{"formula": "a free-standing (100) film of 8 cation layers cut from rock salt (Fm-3m) MgO", "case": "2×2 cell, with 5 H2O taken up on each face per 35 Å² cell", "xc": "r2SCAN+rVV10", "remark": "not checked against measurements", "energy relative to the bulk rock salt (Fm-3m) phase and free H2O at 0 K [meV per cation]": -138.4}